Within r2SCAN+rVV10, a (103)-oriented surface of orthorhombic Ti2ScN2 in Immm is found to have a surface energy of 1.83 J m-2.
Within r2SCAN+rVV10, a (130)-oriented surface of orthorhombic V3Si2O8 in Cmce (remark: may be polar) is found to have a surface energy of 1.93 J m-2.
Within r²SCAN, Y7HfSi8O28 in P1 (remark: the magnetic order is undecided) is found to have a maximum atomic magnetic moment μ_max of 0.29 Bohr magnetons and a magnetic polarization J of 0.02 T.
Ba3ZnO4 in Pnma was studied in r²SCAN, where its crystal density equals 5.69 g/cm³, its formation energy ΔEcp relative to the most competing phases equals 100 meV atom⁻¹ and its E_coh per atom equals 4.80 eV/atom.
A (11-20)-oriented surface of rhombohedral MnNiCa3O6 in R-3c was studied in r²SCAN, where its chlorine adsorption energy calculated with the r²SCAN functional equals -0.81 eV.
Within r2SCAN+rVV10, a (131)-oriented surface of orthorhombic LiTeBr4 in Cccm is found to have an E_vac − EF of 5.90 eV.
Within HSE06, tetragonal AlGa2Sb3 in I-4m2 is found to have a calculated smallest direct gap of 1.12 eV and a calculated SOC-corrected band gap of 0.88 eV.
baddeleyite-type TaON was studied in HSE06 with spin-orbit coupling where it matters, at 300 K, where its HSE06 electron DOS mass equals 0.92 m_0.
Within r2SCAN+rVV10, averaged at 300 K, monoclinic CdCu2SiSe2S2 in C2 is found to have an avg. mh* of 0.94 m_0.
Within r2SCAN+rVV10, rhombohedral Sn2Rb2O3 in R-3m is found to have a modulus of rigidity (G) of 24 GPa and a Young's modulus (Y) of 59 GPa.
Within an optimally tuned hybrid with spin-orbit coupling, Ag2Ga2TeS3 in C2 is found to have a calculated energy band gap of 2.26 eV.
A (10-14)-oriented surface of rhombohedral LuScB2O6 in R-3 (slab: large) was studied in the study of adsorption in HSE06 (starting from r2SCAN's structures), where its HSE06 adsorption energy of H2O equals -1.22 eV.